rev-vdW-DF2 run on ordered Sr0.5Ca0.5RuSi0.25Ge0.75 in I4mm, tetragonal, +2.4% biaxial strain in the (001) plane, other dimensions held finished: density of states within about 0.4 eV of the Fermi level = 0.408 states/eV per atom
DFT (PBEsol) run on BaCaZn2Ge2 in Imm2 finished: density of states within about 0.4 eV of the Fermi level = 0.300 states/eV per atom, shear modulus (Hill average) = 31.31 GPa, Young's modulus (Hill average) = 77.67 GPa, highest zone-centre vibration of the computed cell = 234.4 cm⁻¹, energy of mixing from BaZnGe and CaZnGe in the P63/mmc structure = 32.33 meV/atom, Poisson's ratio (Hill average) = 0.240
DFT (r2SCAN) run on intermetallic LaGd2Pb9 in P-3m1, trigonal finished: density of states within about 0.4 eV of the Fermi level = 0.640 states/eV per atom, spin polarisation near the Fermi level = -6.00 %, highest zone-centre vibration of the computed cell = 117.8 cm⁻¹, largest spin moment on one atom = 7.185 μB, energy of mixing from GdPb3 and LaPb3 in the Pm-3m structure = -0.523 meV/atom
DFT (r2SCAN) run on intermetallic SrCaCuAl in Cm, monoclinic finished: density of states within about 0.4 eV of the Fermi level = 0.799 states/eV per atom
DFT (r2SCAN) run on intermetallic Al2AuCu9 in P-3m1, trigonal finished: density of states within about 0.4 eV of the Fermi level = 0.289 states/eV per atom, highest zone-centre vibration of the computed cell = 299.7 cm⁻¹, energy of mixing from AuCu3 and AlCu3 in the Pm-3m structure = 17.07 meV/atom
DFT (LDA) run on intermetallic Sc2ZrPdPt2 in C2/c, monoclinic, +2% biaxial strain in the (001) plane finished: density of states within about 0.4 eV of the Fermi level = 0.548 states/eV per atom
DFT (LDA) run on tungsten tantalum carbide (WTaC2) in P-3m1, trigonal, on the lattice of TiTaC2 finished: density of states within about 0.4 eV of the Fermi level = 0.385 states/eV per atom
DFT (PBEsol) run on tungsten titanium zirconium sulfide (WTiZr2S8) in C2/m, monoclinic finished: density of states within about 0.4 eV of the Fermi level = 0.377 states/eV per atom, shear modulus (Hill average) = 31.50 GPa, Young's modulus (Hill average) = 77.64 GPa, highest zone-centre vibration of the computed cell = 361.3 cm⁻¹, Poisson's ratio (Hill average) = 0.232, longitudinal speed of sound in a polycrystal = 4.412 km/s
DFT (r2SCAN) run on platinum aluminum germanide (PtAlGe) in F-43m, cubic (remark: doubtful) finished: density of states within about 0.4 eV of the Fermi level = 0.382 states/eV per atom
DFT (PBEsol) run on intermetallic ZrZn5 in P2/m, monoclinic finished: density of states within about 0.4 eV of the Fermi level = 0.387 states/eV per atom, highest zone-centre vibration of the computed cell = 233.1 cm⁻¹
r2SCAN+D3(BJ) run on AlB2-type titanium diboride finished: density of states within about 0.4 eV of the Fermi level = 0.130 states/eV per atom
DFT (PBEsol) run on intermetallic HfTiMoPt in I4/mmm, tetragonal finished: density of states within about 0.4 eV of the Fermi level = 0.676 states/eV per atom, shear modulus (Hill average) = 61.86 GPa, Young's modulus (Hill average) = 167.6 GPa, highest zone-centre vibration of the computed cell = 274.6 cm⁻¹, energy of mixing from Hf2MoPt and Ti2MoPt in the P4/mmm structure = 28.39 meV/atom, Poisson's ratio (Hill average) = 0.354
MS-PBEl run on vanadium tantalum molybdenum carbide (VTa4MoC6) in P-3m1, trigonal finished: density of states within about 0.4 eV of the Fermi level = 0.416 states/eV per atom
DFT (PBEsol) run on YCuTe2O8 in P-1, triclinic finished: density of states within about 0.4 eV of the Fermi level = 0.229 states/eV per atom, shear modulus (Hill average) = 39.93 GPa, Young's modulus (Hill average) = 102.6 GPa, Poisson's ratio (Hill average) = 0.285, longitudinal speed of sound in a polycrystal = 4.695 km/s, transverse speed of sound in a polycrystal = 2.574 km/s
hybrid DFT (HSE06) run on titanium tantalum niobium carbide (TiTa3Nb2C6) in P3m1, trigonal finished: density of states within about 0.4 eV of the Fermi level = 0.267 states/eV per atom
MS0 run on B6N5As in Pmm2, orthorhombic finished: density of states within about 0.4 eV of the Fermi level = 0.023 states/eV per atom
hybrid DFT (HSE06) run on cadmium tin selenide (Cd5Sn3Se8) in R-3m, rhombohedral, +1.5% biaxial strain in the (0001) plane finished: density of states within about 0.4 eV of the Fermi level = 0.121 states/eV per atom, energy relative to the unstrained cell = 3.213 meV/atom, mean in-plane stress, positive in tension = 1.376 GPa
DFT (LDA) run on L10 PtPd finished: density of states within about 0.4 eV of the Fermi level = 1.204 states/eV per atom
DFT (PBEsol) run on intermetallic AuMg3Zn2 in Amm2, orthorhombic finished: density of states within about 0.4 eV of the Fermi level = 0.249 states/eV per atom
rev-vdW-DF2 run on Ni5AuSn6 in R-3 finished: density of states within about 0.4 eV of the Fermi level = 0.501 states/eV per atom
MS-PBEl run on Ni3PdIn8 in Pm-3m (remark: doubtful) finished: density of states within about 0.4 eV of the Fermi level = 0.393 states/eV per atom
DFT (PBEsol) run on L12 TiZn3 in Pm-3m finished: density of states within about 0.4 eV of the Fermi level = 0.718 states/eV per atom, shear modulus (Hill average) = 44.42 GPa, Young's modulus (Hill average) = 118.0 GPa, elastic constant C11 = 136.8 GPa, elastic constant C12 = 103.7 GPa, elastic constant C44 = 83.83 GPa
WC run on LuTi2Al4 in I4/mmm finished: density of states within about 0.4 eV of the Fermi level = 0.917 states/eV per atom
hybrid DFT (HSE06) run on indium nickel antimonide (InNiSb) in F-43m, cubic finished: density of states within about 0.4 eV of the Fermi level = 0.331 states/eV per atom
BLYP run on titanium aluminum nitride (Ti2AlN) in R3m, rhombohedral finished: density of states within about 0.4 eV of the Fermi level = 0.467 states/eV per atom
OFR2 run on ruthenium boride (Ru2B) in Pnnm, orthorhombic finished: density of states within about 0.4 eV of the Fermi level = 0.890 states/eV per atom
r2SCAN+D3(BJ) run on intermetallic Sr2Au2Sn in C2/m, monoclinic finished: density of states within about 0.4 eV of the Fermi level = 0.291 states/eV per atom
r2SCAN+D3(BJ)-ATM run on ordered LaAu2Zn1.5Cd0.5 in C222, orthorhombic finished: density of states within about 0.4 eV of the Fermi level = 0.507 states/eV per atom, energy of mixing from LaAu2Zn2 and LaAu2Cd2 in the I4/mmm structure = 9.968 meV/atom
HISS run on intermetallic Zr2ZnIn in P4/mmm, tetragonal finished: density of states within about 0.4 eV of the Fermi level = 0.644 states/eV per atom
DFT (PBEsol) run on Pd2RhAl3 in P-3m1 finished: density of states within about 0.4 eV of the Fermi level = 0.445 states/eV per atom, shear modulus (Hill average) = 44.12 GPa, Young's modulus (Hill average) = 122.6 GPa, highest zone-centre vibration of the computed cell = 296.3 cm⁻¹, energy of mixing from RhAl and PdAl in the Pm-3m structure = 34.54 meV/atom, Poisson's ratio (Hill average) = 0.389
DFT (PBEsol) run on MoInO4 in I41md finished: density of states within about 0.4 eV of the Fermi level = 0.394 states/eV per atom, spin polarisation near the Fermi level = 34.02 %, shear modulus (Hill average) = 64.24 GPa, Young's modulus (Hill average) = 173.9 GPa, elastic constant C11 = 378.6 GPa, elastic constant C12 = 45.29 GPa
DFT (PBEsol) run on Mg4IrCu in I422 finished: density of states within about 0.4 eV of the Fermi level = 0.294 states/eV per atom